DFT results

pristine m-HfO2(001), ordered monolayer of the thiol C4H10S (R-SH → RS* + H*, R = butyl, H* on a surface anion), 3.79 molecules per nm², 1 per cell by rev-vdW-DF2 → n(gauche) for the tail bonds 0 per cell, average number of bonds to the surface 2 per molecule, average S–Hf bond length (molecule–surface) 2.79 Å